Computed values

## formation of NH₂* and H* from NH₃* on the Mo(110) slab with Cp preadsorbed at a surface density of 1.7 nm⁻², periodic surface cell of 1.75 square nanometres
harmonic transition-state theory on optB88-vdW//rev-vdW-DF2 results
remark: the same calculation in rev-vdW-DF2 missed its lab check on clean surfaces' barriers; any barrier to entering the layer is left out
decadic logarithm of the reactive sticking coefficient at 300 °C in the absence of blocking by the layer: -1.3

## NH₃(ads) → NH₂(ads) + H(ads) on acetylacetonate-covered Ru(0001) (1.9 ligands/nm²), 1.59 nm² cell, acac: acetylacetonate
harmonic transition-state theory on optB88-vdW//rev-vdW-DF2 results
remark: the same calculation in rev-vdW-DF2 missed its lab check on clean surfaces' barriers; the barrier may be too high, as the path starts above the reactants' lowest state; any barrier to entering the layer is left out
decadic logarithm of the reactive sticking coefficient at 300 °C in the absence of blocking by the layer: -3.2